Calculations on the band of the C-H stretch of CH2 bonded to two C (mixed with the symmetric C-H stretch of CH2 bonded to two C; one mode per cell) at the reacting site after the step O-H* + Ir(EtCp)(cod) → O-Ir(cod)* + EtCpH (cod = 1,5-cyclooctadiene) on α-cristobalite SiO2(101) with 4.9 single silanols per nm² (1.6 nm² cell) with rev-vdW-DF2 (remark: such values missed their lab check in r2SCAN+rVV10; the product may have lower forms) yield a harmonic frequency of 2908 cm^-1.
With rev-vdW-DF2, we obtain for the band of the Hf-N stretch of N bonded to two C and Hf (mixed with the motion of the slab's own bonds; the lower in wavenumber of 2 such; one mode per cell) at the reacting site after the step N-H* + Hf(NEtMe)4 → N-Hf(NEtMe)3* + HNEtMe on NH2/H-terminated Si(100)-(2×1) (one of each per dimer, all NH2 on the same side of the dimer row) (1.2 nm² cell) (remark: the product may have lower forms; less sure, as it couples to atoms that were held) a harmonic frequency of 306 cm^-1.
Calculations on the band of the wag of NH2 bonded to two Si (mixed with the twist of NH2 bonded to two Si; one mode per cell) at the reacting site before the step N-MoCl4* + NH3 → N-MoCl3(NH2)* + HCl (earlier: MoCl5 binds at N-H and loses Cl as HCl; one surface proton had also moved) on NH2/NH-terminated β-Si3N4(0001) (6.0 NH2 nm⁻², 6.0 NH nm⁻²) (1.5 nm² cell) with rev-vdW-DF2 (remark: such values missed their lab check in r2SCAN+rVV10) yield a harmonic frequency of 1226 cm^-1.
With rev-vdW-DF2, we obtain for the band of the Ta-Cl stretch of Cl bonded to Ta (one mode per cell) at the reacting site after the step TaCl5 → TaCl4* + Cl* on Ru(0001) with no preadsorbed species (1.0 nm² cell) (remark: such values missed their lab check in r2SCAN+rVV10; the product may have lower forms) a harmonic frequency of 360 cm^-1.
Calculations on the band of the antisymmetric Si-C stretch of CH3 bonded to Si (mixed with the rock of CH3 bonded to Si; skeletal bend at Si bonded to two C, N and O; the higher in wavenumber of 2 such; one mode per cell) at the reacting site after the step SiMe2(NMe2)2 → SiMe2(NMe2)* + NMe2* on bare α-Al2O3(0001) (1.4 nm² cell) with rev-vdW-DF2 (remark: such values missed their lab check in r2SCAN+rVV10; other bonds also changed, which the equation doesn't show; the product may have lower forms) yield a harmonic frequency of 808 cm^-1.
With r²SCAN, we obtain for the C_O–Ti_Hf center in HZO (space group Pc) (polar orthorhombic phase, Hf and Zr in alternate (001) planes, charge -2, at a 4-fold site of O, C1 symmetry, local vibrational mode: the only one, mainly a stretch of Ti-C) (remark: its lab check passed, but had no case like this) a harmonic vibrational frequency of 874 cm^-1, a harmonic LVM frequency (defect carbon as ¹³C instead of ¹²C) of 848 cm^-1 and a harmonic wavenumber with ⁴⁶Ti in place of ⁴⁸Ti at a Ti 1.88 Å from the defect's C of 876 cm^-1.